First-principles data

Crystal  Space group  Case  Functional  Result
AgGa3AsPSe2  P1  -  r²SCAN  m_h* (harmonic average over directions) 0.226 m_0; energy relative to the ordered Pmm2 structure -1.195 meV per atom
lithium silver indium selenide LiAgIn2Se4  I-4  under biaxial strain of -1% in the (100) plane  GLLB-SC  m_h* (harmonic average over directions) 0.412 m_0